Formula & Symmetry & System & Method & Remark & Result \\
\hline
Ag2BeSnS4 & I-42m & (110) surface & r²SCAN+rVV10 & may be polar & surface energy γ 0.6 J m-2 \\
iron iridium boride (Fe₉Ir₃B₄) & Pm & (111̄) face & RPBE & - & energy of hydrogen adsorption with the revised Perdew–Burke–Ernzerhof (RPBE) functional -0.62 eV; ΔE_ads(CO) at the RPBE level -1.552 eV; difference in adsorption energy (H minus CO) calculated with the RPBE functional 0.93 eV \\